Calculated properties

Si5CGe4 (I-4m2), +1.2% shear strain between [110] and [001] by HSE03 => theoretical electronic band gap 0.0 eV